Simulation summary

We ran DFT-HSE06 on HfZr$_{3}$Au$_{2}$ (#99) and found that its calculated bandgap energy is 0.00 eV. We ran r2SCAN+rVV10 on Mo$_{3}$Se$_{2}$S$_{2}$Te$_{2}$ (#8) and found that its calculated bandgap energy is 0.79 eV. We ran DFT-PBEsol on the TaPt$_{2}$ (001) surface (#63) (thickness t = 7.1 Å) and found that its calculated bandgap energy is 0.00 eV. When the SrAg$_{5}$In (100) surface (#119) (thickness t = 7.2 Å) is calculated with BEEF-vdW, the calculated bandgap energy is 0.00 eV. When a (100)-oriented film of HfZrCoAs (about 10 Å thick, orientation given in the ordered crystal's axes, with bismuth in place of the outermost arsenic) is calculated with DFT-HSE06, the calculated bandgap energy is 0.00 eV. When CoRh$_{2}$Se$_{3}$S (#166) is calculated with DFT-HSE06, the calculated bandgap energy is 0.00 eV. We ran HISS on Sc$_{2}$Mn$_{2}$SiGe (#31) (remark: not the ground state) and found that its calculated bandgap energy is 0.00 eV. When the MnCoPt$_{2}$Ni$_{2}$ (001) surface (#10) (thickness t = 12.7 Å) is calculated with PBEsol+DMFT, the calculated bandgap energy is 0.00 eV. When TaNb$_{2}$C$_{3}$ (#129) is calculated with DFT-HSE06, the calculated bandgap energy is 0.00 eV. When ZnCd$_{4}$S$_{4}$Se (#1) is calculated with DFT-HSE06, the calculated bandgap energy is 2.12 eV. We ran HSEsol on CsGeSbBr6 (P312) and found that its calculated bandgap energy is 3.39 eV. When LuNi (#62) is calculated with DFT-HSE06, the calculated bandgap energy is 0.00 eV. We ran rev-vdW-DF2 on the (100) surface of PbTe3 (P4/nmm) (13.4 Å film) and found that its calculated bandgap energy is 0.00 eV. When the (100) surface of RbNa2TaSe4 (I-42m) (15.1 Å film) is calculated with BEEF-vdW, the calculated bandgap energy is 1.95 eV. When the (100) surface of Rb2OsCl4Br2 (I4/mmm) (10.7 Å film) is calculated with DFT-HSE06, the calculated bandgap energy is 1.29 eV. We ran DFT-PBEsol on the (100) surface of La2Ni2Ga (Cmmm) (3.9 Å film) and found that its calculated bandgap energy is 0.00 eV. When the Nb$_{5}$Te (010) surface (#65) (thickness t = 20.6 Å) is calculated with TASK, the calculated bandgap energy is 0.00 eV. When the GaAl$_{2}$B$_{2}$N$_{5}$ (010) surface (#44) (thickness t = 21.4 Å) is calculated with DFT-PBEsol, the calculated bandgap energy is 2.08 eV. We ran DFT-r2SCAN on the Sc$_{5}$GeTe$_{5}$ (100) surface (#12) (thickness t = 6.0 Å) and found that its calculated bandgap energy is 0.00 eV. When the FeIr$_{2}$Rh (110) surface (#25) (thickness t = 4.3 Å) is calculated with DFT-HSE06 (remark: not the ground state), the calculated bandgap energy is 0.00 eV. We ran DFT-HSE06 on the La$_{2}$Pd$_{6}$P (0001) surface (#166) (thickness t = 5.7 Å) and found that its calculated bandgap energy is 0.00 eV. We ran DFT-HSE06 on the MgSc$_{3}$In$_{2}$ (10-10) surface (#164) (thickness t = 4.3 Å) and found that its calculated bandgap energy is 0.00 eV. When the Pt$_{4}$Cu$_{3}$ (100) surface (#139) (thickness t = 5.4 Å) is calculated with HISS, the calculated bandgap energy is 0.00 eV. When InNiF$_{6}$ (#148) is calculated with PBEsol+DMFT (remark: doubtful: the cells may be in different spin or electronic states, so their differences needn't come from the stated change), the calculated bandgap energy is 4.75 eV. When W2MoCrN4 (P-6m2) is calculated with DFT-HSE06, the calculated bandgap energy is 0.00 eV. We ran PBEsol+DMFT on MnCo$_{3}$Al$_{4}$ (#123) and found that its calculated bandgap energy is 0.00 eV. We ran DFT-HSE06 on Pd6AgAl2 (Fmmm) and found that its calculated bandgap energy is 0.00 eV. We ran DFT-HSE06 on Ba$_{5}$SrS$_{5}$O (#8) and found that its calculated bandgap energy is 3.27 eV. When the BaCuSn (010) surface (#12) (thickness t = 4.4 Å) is calculated with r2SCAN+SOC, the calculated bandgap energy is 0.00 eV. We ran HSEsol on a (110)-oriented film of Hf$_{2}$RhZn (with a thickness of about 9 Å) and found that its calculated bandgap energy is 0.00 eV. When the (100) surface of V2In (I4/mmm) (6.3 Å film) is calculated with DFT-HSE06, the calculated bandgap energy is 0.00 eV. When the (100) surface of ZrS2 (P21/m) (9.6 Å film) is calculated with DFT-HSE06, the calculated bandgap energy is 1.95 eV. Experiment gives bulk ZrS2 (phase not stated) a band gap of 1.68 eV (single crystal, 298 K, indirect, E perpendicular to c, optical transmission).